{"compound": "ScIn2Al2N5", "space_group": "Cm", "system": "neutral Al vacancy (site 2 of 2), 30-atom cell, from the pure elements", "method": "r2SCAN", "formation energy [eV]": 7.35}